First-principles data

[DFT (r2SCAN)] amorphous InGaZnO4, 96 O atoms, defect-free, quenched sample 8 (remark: not checked against measurements; a learned potential made the glass): mean initial-state 1s binding energy of the 10 O atoms bound to 2 Ga and 1 Zn minus that of all O atoms = 0.11 eV, mean initial-state 1s binding energy of the 4 O atoms bound to 1 Ga and 2 Zn minus that of all O atoms = -0.51 eV, mean initial-state 1s binding energy of the 3 O atoms bound to 1 Ga and 3 Zn minus that of all O atoms = 0.42 eV, mean initial-state 1s binding energy of the 12 O atoms bound to 2 In and 1 Ga minus that of all O atoms = -0.27 eV, mean initial-state 1s binding energy of the 4 O atoms bound to 2 In and 2 Ga minus that of all O atoms = 0.21 eV, mean initial-state O 1s BE shift from the all-site mean for the 3 sites with 2 In, 1 Ga and 1 Zn nearest neighbours = 0.33 eV